According to PBEsol, MgBi2O5 (space group Cmcm) (at 6 GPa) has a mean atomic volume of 14.7 Å^3/atom.
According to r2SCAN, Cu2NiSe3 (space group P-6m2) (at 6 GPa) (remark: doubtful) has a D(E) averaged from about 0.4 eV below to about 0.4 eV above EF of 0.551 states/eV per atom and a spin polarisation near the Fermi level of -30.20 %.